Formula, Case, Functional, Mixing enthalpy ΔH_mix with respect to InSb3Se3Te3 and InSb3Se3S3 in the same 2D structure [meV/atom]
In2Sb6Se6TeS5, 2D form, PET-OMAD-S (machine-learned potential), 20.44
In2Sb6Se6Te5S, 2D form, PBEsol, 13.25